Bi2(SeO3)3 (bismuth selenite) [P21/c], Li in an interstitial position; HSE06 hybrid DFT (remark: further charges may be stable); ε(+/0) − E_v 3.76 eV; donor ionization energy (+/0) 1.01 eV
Cu2MgSiSe3S [Cm], Se-site F, Wyck. 4b, frac. coords. 0.12 0.23 0.74; DD-RSH-CAM; ε(+/-) − E_v 1.98 eV; E_c − ε(+/-) 0.88 eV
Ru5Al4Ge(100) slab [P4/mmm], top layer 5 Ru, then Al4Ge; r2SCAN meta-GGA; work function Φ 4.20 eV
Cu2CdGeTeSe3 [Cm], (110) surface, ending in half a plane of Te over Cu, from the bulk band edges; r2SCAN+rVV10; CBM depth below vacuum 5.21 eV
BaBiO2I(130) slab [Cmcm], top layer BaBiO2I, then BaBiO2I; r2SCAN meta-GGA; change in distance of the outermost Ba atoms from the slab midplane on relaxation -0.21 Å; change in distance of the outermost Bi atoms from the slab midplane on relaxation -0.01 Å; change in distance of the outermost O atoms from the slab midplane on relaxation -0.17 Å; change in distance of the outermost I atoms from the slab midplane on relaxation 0.11 Å
NaMn3Cl8 [C2/m]; r2SCAN+U+rVV10; calculated VBM-to-CBM gap of the insulating spin channel 3.91 eV
InP (indium(III) phosphide), pair made of antisite P on the In sublattice and In-site Si; HSE06 hybrid DFT; ε(3+/2+) − E_v 0.31 eV; E_c − ε(3+/2+) 1.04 eV; ε(2+/+) − E_v 0.49 eV; E_c − ε(2+/+) 0.86 eV
SnSiSe3 [P21/c], antisite Se on the Si sublattice; r2SCAN+rVV10 with HSE06 band edges (remark: further charges may be stable); ε(3-/4-) − E_v 1.35 eV; E_c − ε(3-/4-) 0.86 eV